compound; symmetry; system; functional; remark; E_form [eV]
zinc rhodium oxide spinel; -; neutral vacancy on the O sublattice, oxygen chemical potential at its upper limit; r2SCAN; -; 3.27
orthorhombic AlScNiO4; Imma; neutral vacancy on the O sublattice, O-rich environment, lattice site 8h, frac. coords 0 0.0 0.75; r2SCAN+U; -; 6.28
hexagonal Ba3N; P63/mcm; neutral vacancy on the N sublattice, nitrogen chemical potential at its upper limit; r2SCAN+rVV10; -; 2.42
rhombohedral AuNi3Si6; R-3m; neutral vacancy on the Ni sublattice, Wyckoff 6c, x = 0, y = 0, z = 0.42, nickel-rich; r2SCAN; -; 2.27
tetragonal Al2CuAgS4; I-42m; neutral vacancy on the Ag sublattice, silver chemical potential at its upper limit; r2SCAN; -; 0.44
cubic GaVMn2; Fm-3m; neutral vacancy on the vanadium sublattice, vanadium chemical potential at its upper limit; r2SCAN; -; 1.60
tetragonal InAu2Tb2; P4/mbm; neutral vacancy on the In sublattice, indium chemical potential at its upper limit; r2SCAN; ends as Au on In's site beside a vacancy of Au; 2.11
LiNbO2; P63/mmc; neutral Li vacancy, Li-rich; r2SCAN; -; 2.22
SrZn2; Imma; neutral Zn vacancy, Zn-rich; r2SCAN; -; 0.84
tetragonal tin(IV) fluoride (SnF4); I4/mmm; neutral vacancy on the Sn sublattice, tin chemical potential at its upper limit; r2SCAN+rVV10; -; 15.88
monoclinic fergusonite lutetium niobate; -; neutral vacancy on the Lu sublattice, lutetium chemical potential at its upper limit; r2SCAN; -; 14.92
cubic CuNi4Mg; F-43m; neutral vacancy on the Ni sublattice, nickel chemical potential at its upper limit; r2SCAN; -; 0.99
tetragonal Fe25Ba6S27; P-4m2; neutral vacancy on the Ba sublattice, Wyckoff 2e, x = 0, y = 0, z = 0.2, barium-rich growth conditions; r2SCAN; -; 3.47
cubic GaMn3C; Pm-3m; neutral vacancy on the Mn sublattice, manganese chemical potential at its upper limit; r2SCAN; -; 1.34
hexagonal HfAg2F6; P-62m; neutral vacancy on the F sublattice, 3g site at (0.66, 0, 0.5), under F-rich conditions; r2SCAN; -; 4.94
SrCo2(PO4)2; P-1; neutral Co vacancy, site 2i at 0.38 0.11 0.41, Co-rich; r2SCAN+U; -; 4.36